Computed values

Task: estimate the r²SCAN result for the Σ65 (740)[001] symmetric tilt grain boundary in diamond-cubic Si (remark: not checked against measurements).
Answer: grain boundary energy 0.657 J/m² and excess volume per area 0.03 Å

Q: What does r2SCAN+rVV10 give for an Al atom (bonded to 3 C, and to O of the surface) of intact adsorbed AlMe3 on (101) surface of α-cristobalite SiO2 with a single-silanol density of 4.9 nm⁻² (adsorption density 0.61 nm⁻²)?
A: The shortest bond length Al-C is 1.96 Å, the longest bond length Al-C is 1.99 Å, the bond length Al-O (to the surface) is 2.01 Å and the height above the adsorbate-free surface's top heavy atom is 1.8 Å.

Task: estimate the rev-vdW-DF2//r2SCAN+rVV10 result for the reaction C2H3O2* + H2O → AcOH + OH* at a full inhibitor layer of acetic acid (bound by AcOH → C2H3O2* + ½ H2; 6.7 per nm²) on clean Cu(111) (simulation cell cross-section 1.48 nm²) (remark: r2SCAN+rVV10 missed its lab check on layers' densities and losses).
Answer: transition-state energy (relative to the separated reactants) 0.15 eV, reaction energy (from the separated reactants to the adsorbed products) -0.26 eV, reaction energy (from the separated reactants to the separated products) 0.58 eV and desorption energy of the gaseous product 0.83 eV

Task: estimate the r²SCAN result for an O atom (bonded to 2 In and 2 Zn; 3.73 Å from the defect) at interstitial H (charge -1; as a hydroxyl; nearest metals In at 2.6 Å, Zn at 2.6 Å, Ga at 3.0 Å, Ga at 3.0 Å and Ga at 3.1 Å) in a-InGaZnO4 at a low density of 5.24 g/cm³ (remark: such values missed their lab check; a learned potential made the glass; metals trap two of the electrons, and in HSE06 such forms are almost never as stable as charge +1).
Answer: quadrupole coupling C_Q of ¹⁷O -3.54 MHz and field-gradient asymmetry η 0.23

Task: estimate the rev-vdW-DF2 result for TiCpCl3 adsorbed on Si-terminated C54-TiSi2(111) precovered with 7.3 CH3 per nm² (1.36 nm² cell) (remark: the surface itself rearranges; the layer rearranges into a lower form than its reference; may include a further rebuilding of the surface).
Answer: net Bader charge on the adsorbate -0.22 e, work function change on adsorption 0.13 eV and highest harmonic wavenumber of the adsorbate 3167 cm-1

Task: estimate the PBEsol on HSE06 geometries result for the As_O defect in baddeleyite-type HfO2 (charge 0, spin 1/2, on the O site with 3 Hf at a mean 2.08 Å, about C1 symmetry, nucleus: Hf with 6 O at 2.02 to 2.24 Å and 1 As at 2.79 Å, 2.79 Å from the atom with the most spin) (remark: this charge is never the stable one).
Answer: net spin on the atom (in its Voronoi cell) 0.040 electrons

Q: What does HSE06 give for the Fe_In defect in bixbyite In2O3 (Ia-3, #206) (ground-state configuration in each charge state) (remark: not checked against measurements)?
A: The relaxation volume (charge 0) is -6.8 Å³.

Task: estimate the PBEsol (partly with r2SCAN force constants) + T-matrix and Boltzmann transport result for the W_C defect in 4H-SiC (4H phase, hexagonal carbon site, charge state 0, W displaced on relaxation as in a vacancy-interstitial pair, averaged over crystal directions) (remark: the same calculation in r2SCAN missed its lab check; from a small supercell, whose images affect the defect strongly).
Answer: threshold defect concentration (lowering the lattice thermal conductivity at 300 K by 10%) 5.8e+17 cm⁻³ and threshold defect concentration (lowering the lattice thermal conductivity at 300 K by 50%) 1.5e+19 cm⁻³

Task: estimate the HISS result for missing O atom with H added, near the boundary of amorphous SiO2 on amorphous InGaZnO4 (model 2) (0.5 Å deep in a-InGaZnO4, measured from interface 1) (remark: one site in one model; includes a wider rearrangement of the stack; a lower structure may be missing; the passivant doesn't stay bonded at the defect; not checked against measurements).
Answer: binding energy (positive if bound) relative to a free H atom (Fermi level at the VBM of amorphous InGaZnO4) 5.73 eV and binding energy (positive if bound) relative to a free H atom (Fermi level at mid-gap of amorphous InGaZnO4) 3.95 eV

Task: estimate the binary-encounter-Bethe (BEB) theory on Hartree-Fock orbitals with an ωB97M-V threshold result for gaseous SnF(NH2)3 (name: triamidofluorotin) (remark: not checked against measurements).
Answer: total electron-impact ionization cross section at 100 eV 11.5 Å², total electron-impact ionization cross section at 200 eV 9.46 Å², total electron-impact ionization cross section at 500 eV 5.71 Å² and total electron-impact ionization cross section at 1000 eV 3.50 Å²

Task: estimate the PBEsol result for antipolar orthorhombic (Pbca) Hf0.5Zr0.5O2 with Er on 12.5% of the cation sites and compensating vacancies on 3.12% of the O sites (stress-free, one quasi-random Hf14Zr14Er4O62 cell) (remark: not checked against measurements).
Answer: energy relative to the polar Pca21 phase -0.7 meV per formula unit

Q: What does DD-PBE0 on HSE06 geometries give for the (C_Si–O_N) defect complex in beta-Si3N4 (charge -2, spin 1/2, on the N site with 3 Si at a mean 1.74 Å, about C1 symmetry, nucleus: Si with 1 O at 1.64 Å, 3 N at 1.75 to 2.08 Å and 1 C at 1.95 Å, 1.95 Å from the atom with the most spin)?
A: The net spin on the atom (in its Voronoi cell) is -0.004 electrons.

Q: What does r2SCAN-D4//ωB97X-D3(BJ) give for dissociative electron attachment to gas-phase TaO yielding O⁻ and Ta (remark: not checked against measurements; includes a large, rough spin-orbit shift; an atom's spin-orbit lowering may be too small)?
A: The thermochemical threshold energy at 0 K is 6.66 eV.

Q: What does LDA give for monoclinic (P21/c) ZrO2 with Al on 12.5% of the cation sites and compensating vacancies on 3.12% of the O sites, with the dopants filling adjacent cation planes in turn, normal to the polar phase's a axis (σ = 0, Zr28Al4O62 supercell) (remark: not checked against measurements)?
A: The mean optical permittivity is 5.05.

Q: What does r²SCAN give for Ru solutes at the symmetric Σ3 (111)[1-10] tilt boundary in bcc Mo (Mo-site substitution, solute areal density 1.45 nm⁻²)?
A: The shortest Ru-Mo distance is 2.44 Å, the Bader charge of the Ru solute is -1.03 e and the expansion normal to the boundary, relative to the clean one is -0.01 Å.

Q: What does r2SCAN on PBEsol geometries give for randomly distributed Si vacancies in PtSi (Pnma, #62) (Si-site fraction 24%, overall site fraction 12.0/100) (remark: the perfect host distorts too; a cell changed shape, which a film might not allow)?
A: The rough share of the projected density of states at the Fermi level (on Si) is 16 % and the rough share of the projected density of states at the Fermi level (on Pt) is 84 %.

Task: estimate the HSE06 result for the (C_Al–O_i) defect complex in α-Al2O3 (R-3c, #167) (ground-state configuration in each charge state) (remark: not checked against measurements).
Answer: relaxation volume (charge +1, Fermi level at the valence band top) 9.6 Å³, relaxation volume (charge +1, Fermi level at the conduction band bottom) 17.8 Å³, slope of the formation energy with tensile biaxial strain in the (001) plane (charge +1, Fermi level at the valence band top) -259 meV/%, slope of the formation energy with tensile strain under uniaxial stress along [100] (charge +1, Fermi level at the valence band top, minimum over orientations) -129 meV/% and slope of the formation energy with tensile strain under uniaxial stress along [100] (charge +1, Fermi level at the valence band top, maximum over orientations) -67 meV/%

Task: estimate the r²SCAN result for a suspended (110)-oriented film, 0.67 nm in thickness, of W (Im-3m, #229) (3-atomic-layer slab, ordered Cl adsorption on the top side at a coverage of 7 × 10¹⁴ atoms/cm², conduction along [1-1-1] at 300 K) (remark: not checked against measurements; the adsorbed atoms are so close that they probably repel and overlap).
Answer: ballistic conductance per width 8.92 G₀/nm, ballistic conductance per cross-sectional area 1.03 ×10¹⁵ S/m², ratio to the bulk's ballistic conductance per area 1.23, ratio to the bulk's conductivity (at the same constant relaxation time) 0.717 and ratio to the clean film's ballistic conductance (along the same crystal direction) 0.764

Q: What does r²SCAN give for an O atom (bonded to 3 Ga at 1.81 to 2.05 Å) in amorphous Ga2O3 (a-Ga2O3) (quenched, defect-free, sample ID 1) (remark: such values missed their lab check; a learned potential made the glass)?
A: The quadrupole coupling C_Q of ¹⁷O is 5.25 MHz and the field-gradient asymmetry η is 0.44.

Q: What does r2SCAN with half a core hole give for an O atom (neighbours Ga at 1.88 Å (which has 4 O), Ga at 1.94 Å (4 O), In at 2.16 Å (5 O), Zn at 2.29 Å (4 O); 2.33 Å from the defect) at an O vacancy (charge +2; the missing O was bonded to 2 Ga and 1 Zn; nearest metals Zn at 2.2 Å, Ga at 2.3 Å, Ga at 2.3 Å, Ga at 3.0 Å and Ga at 3.2 Å) in amorphous InGaZnO_x (In/Ga/Zn molar ratio 1/2/1) (1 eV broadening applied, energy calibrant: measured ZnO peak) (remark: not checked against measurements; a learned potential made the glass)?
A: The peak cross-section of the O K-edge absorption (1st of 2 peaks) is 1.45 Mb and the peak cross-section of the O K-edge absorption (2nd of 2 peaks) is 1.32 Mb.

Task: estimate the RPBE//r2SCAN+rVV10 result for the etch step Cl2(g) → 2 Cl (each on 3 Ru) (Cl2 breaking its Cl-Cl bond) on clean Ru(0001) (1.01 nm^2 surface supercell) (remark: not checked against measurements).
Answer: reaction energy (from the separated reactants to the product) -4.09 eV

Q: What does LDA give for Zn0.67Mg0.33O (wurtzite), Ga content 12.5% of cation sites, compensating cation vacancies 6.25% of cation sites (0 GPa, Zn23Mg16Ga6O48 quasirandom supercell, single configuration, one polar domain) (remark: not checked against measurements)?
A: The piezoelectric constant e33 is 1.81 C/m², the piezoelectric constant e31 is -0.69 C/m², the piezoelectric constant e15 is -0.43 C/m² and the piezoelectric constant e31,f of a clamped film is -1.96 C/m².

Task: estimate the BEEF-vdW + harmonic transition-state theory on rescaled rev-vdW-DF2 geometries and vibrations result for inward diffusion of H at the Al/Ni-terminated NiAl(110) surface (1.4 H atoms/nm², from its most stable site up to 2.15 Å deep to that 2.15 to 4.3 Å deep, no tunneling) (remark: not checked against measurements).
Answer: log10 of the rate constant in s⁻¹ (200 °C) 6.8, log10 of the rate constant in s⁻¹ (300 °C) 7.9 and log10 of the rate constant in s⁻¹ (400 °C) 8.7

Task: estimate the rev-vdW-DF2 result for the reaction SiHI2* → SiI2* + H* on Ni-terminated δ-Ni2Si(100) (axes b < a < c) (remark: not checked against measurements; a bond is so stretched that an adsorbate may be little more than its pieces).
Answer: reaction energy (each species adsorbed separately) -0.02 eV

Q: What does HSE06 on r2SCAN+rVV10 geometries give for AlN:Lu (4.17 cat%), layered hexagonal structure with the layers fixed flat (zero pressure, one Al46Lu2N48 SQS) (remark: not checked against measurements)?
A: The energy relative to the wurtzite phase is 211.1 meV per formula unit.

Task: estimate the HISS result for a Si dangling bond (backed by three Si, a centre of the Pb family) near the interface of Si(001) surface covered with Si2N2O (0.8 Å into the Si from interface 1, total charge 0, reaction: Si-H + HF → Si-F + H2) (remark: one path at one site in one model; an end point may not be fully relaxed; more than one step, with one saddle converged; not checked against measurements).
Answer: energy of the transition state relative to the neutral passivated site alone and HF in the gas 1.25 eV

Q: What does r2SCAN+rVV10 give for a vacuum-separated ZrO2 (110) slab containing 8 cation planes and constructed from the non-centrosymmetric orthorhombic structure (space group Pca2_1) (polar axis ∥ c, 1 O removed and 1 NH put in instead at each surface of a 37 Å² cell) (remark: not checked against measurements)?
A: The effective coordination number in cation layer 1 (counted from the surface, mean of both faces) is 5.3, the effective coordination number in cation layer 2 (counted from the surface, mean of both faces) is 6.5, the effective coordination number in cation layer 3 (counted from the surface, mean of both faces) is 6.9 and the effective coordination number in cation layer 4 (counted from the surface, mean of both faces) is 6.8.

Task: estimate the vdW-DF2 result for H2O2 adsorbed on TiN(111), with a full layer of O in the places of the next N, and H on one O in three (coverage 1.08 per nm², intact) (remark: not checked against measurements; an idealized termination; at best metastable, as a reacted form is lower in r2SCAN+rVV10).
Answer: adsorption energy (negative if bound) -0.68 eV

Task: estimate the PBEsol result for the Si vacancy on Si-terminated B20 RhSi(110) (ideal cut, lowest-energy termination) (remark: not checked against measurements).
Answer: effective formation energy (against the bulk, stoichiometric crystal at 300 °C) 0.67 eV

Task: estimate the DD-PBE0 on HSE06 geometries result for the (Va_N–H_i) defect complex in wurtzite AlN (P63mc, #186) (charge -1, spin 1/2, about C1 symmetry, nucleus: Al with 3 N at 1.90 to 1.94 Å, 3.07 Å from the atom with the most spin).
Answer: quadrupole coupling eQVzz/h of ²⁷Al 3.86 MHz and net spin on the atom (in its Voronoi cell) 0.162 electrons

Task: estimate the r2SCAN-D4//PBE0-D3(BJ) result for the gas-phase reaction Ba(hfac)2 + H2O → Ba(OH)(hfac) + Hhfac (hfac: hexafluoroacetylacetonato) (remark: not checked against measurements).
Answer: reaction enthalpy at 298 K 128.4 kJ/mol

Q: What does ωB97M-V//ωB97X-D3(BJ) give for gaseous Ga(SiMe3)Cl (name: chloro(trimethylsilyl)gallium) (remark: not checked against measurements)?
A: The adiabatic ionization energy (the cation is rearranged) is 5.26 eV.